Simulation summary

bare Si(100), with buckled dimers (p(2×2)) versus amorphous Si2N2O with 1.7 NH2, 3.4 OH and 3.4 NH per nm², initial uptake of PCl3 with no inhibitor, p_precursor = 10 Pa / transition-state theory on optB88-vdW//r2SCAN+rVV10 (no better than guessing on published processes) (remark: r2SCAN+rVV10 missed its lab check on sticking probabilities; first steps on ideal surfaces, not a film's selectivity; one patch of a glass that a learned potential made; the slab has a lower form; this approach missed its lab check on selectivity; uptake on Si2N2O may be too high; uptake on bare Si may be too high) / log10 of the ratio of the uptake rate on bare Si to that on Si2N2O at 400 °C: 7.7 / log10 of the ratio of the uptake rate on bare Si to that on Si2N2O at 500 °C: 7.3 / log10 of the ratio of the uptake rate on bare Si to that on Si2N2O at 600 °C: 7.0